Simulation summary

Q: What does PW6B95-D3(BJ)//ωB97X-D3(BJ) give for the reactant complex of the gas-phase ligand exchange Ti(N(CH3)2)3Cp + Al(CH3)3 → Ti(N(CH3)2)2(CH3)Cp + Al(N(CH3)2)(CH3)2 (in the singlet electronic state) (remark: not checked against measurements)?
A: The 298 K enthalpy referenced to the isolated reactants is -95.1 kJ mol⁻¹.

Q: What does PBE0-D3(BJ)//ωB97X-D3(BJ) give for the reactant complex of the gas-phase protolysis Nb(NH2)2F3 + NH3 → Nb(NH2)3F2 + HF (singlet) (remark: not checked against measurements)?
A: The 298 K enthalpy referenced to the isolated reactants is -76.7 kJ mol⁻¹.

Q: What does PBE0-D3(BJ)//ωB97X-D3(BJ) give for the gas-phase complex formed between ScBr3 and HN(CH3)2 before protolysis releases HBr and leaves Sc(N(CH3)2)Br2 (in the singlet electronic state) (remark: not checked against measurements)?
A: The 298 K enthalpy referenced to the isolated reactants is -176.5 kJ mol⁻¹.

Q: What does ωB97M-V//ωB97X-D3(BJ) give for the entrance-channel complex of the gas-phase WBr5 + CH3SH → W(CH3S)Br4 + HBr protolysis (multiplicity = 2) (remark: not checked against measurements; strong spin-orbit coupling is left out)?
A: The 298 K enthalpy referenced to the isolated reactants is -71.8 kJ mol⁻¹.

Task: estimate the PW6B95-D3(BJ)//ωB97X-D3(BJ) result for the reactant complex of the gas-phase reaction Mo(MeCp)(CO)(NO) + Si(OH)(OSiH3)3 → MoH(OSi(OSiH3)3)(MeCp)(CO)(NO) (singlet; second reactant: a molecular model of a lone silanol; surface modeled: silica) (remark: not checked against measurements).
Answer: 298 K enthalpy referenced to the isolated reactants -167.9 kJ mol⁻¹

Task: estimate the PW6B95-D3(BJ)//ωB97X-D3(BJ) result for an intermediate of the gas-phase protolysis PtH(CH3)(cod) + H2 → PtH2(cod) + CH4 (singlet, whose only reacting bonds are the old Pt-C and the new Pt-H; cod: 1,5-cyclooctadiene) (remark: not checked against measurements).
Answer: 298 K enthalpy referenced to the isolated reactants 46.6 kJ mol⁻¹

Task: estimate the ωB97M-V//ωB97X-D3(BJ) result for an intermediate of the gas-phase protolysis RuCp2 + PH3 → Ru(PH2)Cp + CpH (singlet, whose only reacting bonds are the old Ru-C and the new Ru-P, off the path) (remark: not checked against measurements).
Answer: 298 K enthalpy referenced to the isolated reactants 152.2 kJ mol⁻¹

Task: estimate the PBE0-D3(BJ)//ωB97X-D3(BJ) result for an intermediate of the gas-phase reaction Ti(N(CH3)2)4 + Si(NH2)4 → Ti(N(CH3)2)3(NH2) + Si(NH2)3(N(CH3)2) (singlet, with both the old and the new bonds; second reactant: a molecular model of an amino group; surface modeled: silicon nitride) (remark: not checked against measurements).
Answer: 298 K enthalpy referenced to the isolated reactants -9.4 kJ mol⁻¹

Q: What does r2SCAN-D4//ωB97X-D3(BJ) give for the exit-channel complex of the gas-phase MoH3Cl2 + SiH4 → MoH4Cl + SiH3Cl ligand exchange (multiplicity = 2) (remark: not checked against measurements)?
A: The 298 K enthalpy referenced to the isolated reactants is -11.6 kJ mol⁻¹.

Q: What does ωB97M-V//ωB97X-D3(BJ) give for the exit-channel complex of the gas-phase ZrHCl3 + SiH4 → ZrH2Cl2 + SiH3Cl ligand exchange (in the singlet electronic state) (remark: not checked against measurements)?
A: The 298 K enthalpy referenced to the isolated reactants is 85.7 kJ mol⁻¹.

Q: What does PBE0-D3(BJ)//ωB97X-D3(BJ) give for the reactant complex of the gas-phase ligand exchange Ni(tmeda)Cl2 + SiH(CH3)3 → NiH(tmeda)Cl + SiCl(CH3)3 (triplet; tmeda: tetramethylethylenediamine) (remark: not checked against measurements)?
A: The 298 K enthalpy referenced to the isolated reactants is -28.3 kJ mol⁻¹.

Q: What does PBE0-D3(BJ)//ωB97X-D3(BJ) give for the product complex of the gas-phase abstraction Si(CH3)3(N(CH3)2) + O → Si(CH3)3(N(CH2)(CH3)) + OH (triplet electronic state) (remark: not checked against measurements)?
A: The 298 K enthalpy referenced to the isolated reactants is -86.7 kJ mol⁻¹.

Task: estimate the r2SCAN-D4//ωB97X-D3(BJ) result for the exit-channel complex of the gas-phase In(CH3)3 + TiCl4 → In(CH3)2Cl + Ti(CH3)Cl3 ligand exchange (in the singlet electronic state) (remark: not checked against measurements).
Answer: 298 K enthalpy referenced to the isolated reactants -63.5 kJ mol⁻¹

Task: estimate the r2SCAN-D4//ωB97X-D3(BJ) result for the complex formed between Ti(CH3)Cl3 and SiCl3 prior to the gas-phase abstraction yielding Ti(CH3)Cl2 and SiCl4 (multiplicity = 2) (remark: not checked against measurements).
Answer: 298 K enthalpy referenced to the isolated reactants -18.9 kJ mol⁻¹

Q: What does ωB97M-V//ωB97X-D3(BJ) give for the reactant complex of the gas-phase ligand exchange Ta((CH3)3CN)(N(CH3)2)3 + Al(CH3)3 → Ta((CH3)3CN)(N(CH3)2)2(CH3) + Al(N(CH3)2)(CH3)2 (in the singlet electronic state) (remark: not checked against measurements)?
A: The 298 K enthalpy referenced to the isolated reactants is -98.9 kJ mol⁻¹.

Task: estimate the ωB97M-V//ωB97X-D3(BJ) result for the exit-channel complex of the gas-phase RuF5 + BCl3 → RuClF4 + BCl2F ligand exchange (quartet electronic state) (remark: not checked against measurements).
Answer: 298 K enthalpy referenced to the isolated reactants -130.2 kJ mol⁻¹